Simulation summary

tetragonal NbAl3 (niobium trialuminide) (I4/mmm), diffusion of interstitial N, N adjacent to 4 Al at the highest saddle for diffusion parallel to the (001) plane; r2SCAN; shortest N-Al distance: 1.77 Å; distance of N from the nearest ideal Al site: 1.36 Å; length of N's hop: 2.72 Å